GGA-PBEsol gives rhombohedral Ag3TaS3Te (R3m, rhombohedral) a bulk elastic modulus of 27 GPa.
GGA-PBEsol gives Ba4SiGe3O12 (P1) a bulk elastic modulus of 56 GPa.